DFT results

MnAg₃Au₁₂ (space group P4/mmm, tetragonal)
functional: r²SCAN
mean Bader atomic volume of manganese: 11.1 Å^3
mean Bader atomic volume of silver: 15.2 Å^3
mean Bader atomic volume of gold: 18.4 Å^3